Computed values

GGA-PBE gives hexagonal Hf₃V₄Fe₃Si₆ (space group P6̄2m, hexagonal) a net magnetization of 0.40 μB/atom.

GGA-PBE predicts that IrNiCu (space group Fmm2) has a heat of formation of 0.19 eV/atom.

DFT-LDA predicts that cubic CaGa₂ (space group Fd3̄m, cubic) has a N(E) within ~0.2 eV of E_F of 0.461 states/eV per atom.

PET-MAD-S 1.6 (machine-learned potential) gives Ni2GeSi (space group Pmc21) (+0.5% biaxial strain in the (010) plane) a total energy per atom referenced to zero strain of 0.442 meV per atom and an average of the two in-plane principal stresses (tension taken as positive) of 1.083 GPa.

r²SCAN predicts that spinel Hf₃N₄ has a lowest optical phonon frequency at Γ (imaginary shown as negative) of 64.51 cm-1.

PET-MAD-S 1.6 (machine-learned potential) gives RbMgInP2 (space group P-4m2) an atomic volume of 30.7 Å³/atom.

GGA-PBEsol gives cubic BaLaFe₂O₆ (space group Fm3̄m, cubic) a N(E) within ~0.2 eV of E_F of 0.333 states/eV per atom, a spin polarization near the Fermi level of -50.16 % and a highest spin magnetic moment among all atomic sites of 2.633 μ_B.

DFT-LDA gives orthorhombic ordered Mg₀.₈₇₅Zn₀.₁₂₅O (space group Cmmm, orthorhombic) (-1.5% [100] uniaxial strain) an atomic volume of 9.0 Å³/atom.

rev-vdW-DF2 predicts that SnTiMoSe6 (space group Cm) (remark: doubtful) has a N(E) within ~0.2 eV of E_F of 0.447 states/eV per atom.

GGA-PBEsol predicts that monoclinic HfNb₃ (space group P2/m, monoclinic) (remark: doubtful) has a mean carrier speed at the Fermi energy of 3.549 10⁵ m/s.

GGA-PBE predicts that monoclinic Ti₅Mo₂C₃N₄ (space group Cm, monoclinic) (+3% (001) biaxial strain, out-of-plane dimension fixed) has a N(E) within ~0.4 eV of E_F of 0.442 states/eV per atom.

PBE+D3(BJ) predicts that monoclinic ordered MoS₀.₇₅SeTe₀.₂₅ (space group Cm, monoclinic) (+0.8% [010] uniaxial strain) has a harmonic mean of the directional hole effective masses of 0.957 mₑ, a total energy per atom referenced to zero strain of 0.627 meV per atom and a σ_uniaxial (tensile > 0) of 1.408 GPa.